Simulation summary

DFT (r2SCAN) gives Sr2NiZn6Ga (space group R-3m) a plasma frequency of 3.04 eV, a rms Fermi velocity of 3.99 ×10⁵ m/s, a resistivity times mean free path of 22.5 ×10⁻¹⁶ Ω m², a lowest plasma frequency of 2.85 eV, a highest plasma frequency of 3.13 eV and a resistivity times mean free path along best axis of 21.4 ×10⁻¹⁶ Ω m². DFT (r2SCAN) gives InNb4S8 (space group P63/mmc) a plasma frequency of 2.05 eV, a rms Fermi velocity of 3.20 ×10⁵ m/s, a resistivity times mean free path of 39.4 ×10⁻¹⁶ Ω m², a lowest plasma frequency of 1.99 eV, a highest plasma frequency of 2.08 eV and a resistivity times mean free path along best axis of 34.7 ×10⁻¹⁶ Ω m². DFT (r2SCAN) predicts that Ti4Ir2Zn3 (space group C2/m, No. 12) has a reflectance (450 nm) of 45 %, a reflectance (550 nm) of 48 %, a reflectance (633 nm) of 52 % and a reflectance (650 nm) of 54 %. r2SCAN+U predicts that Ca2FeNbO6 (space group P2_1/c, No. 14) has a mean spins with what they induce (Fe) of 5 μB. DFT (r2SCAN) predicts that La5Pd6In11 (space group Cmmm, No. 65) has an electrons per atom (filled shells, In 5s) of 1.1, a band centre from the Fermi level (filled shells, In 5s) of -5.81 eV, an electrons per atom (filled shells, In 5p) of 2.0 and a band centre from the Fermi level (filled shells, In 5p) of -2.74 eV. DFT (r2SCAN) predicts that RhPdGe2 (space group Pmc2_1, No. 26) has a volume of 15.6 Å³/atom. hybrid DFT (HSE06) predicts that TlSr2YCl8 (space group P2/m, No. 10) has a theoretical band gap of 5.10 eV. DFT (r2SCAN) gives Ti5CuGa4 (space group P4/mmm, No. 123) a net moment of 0.00 μB/atom.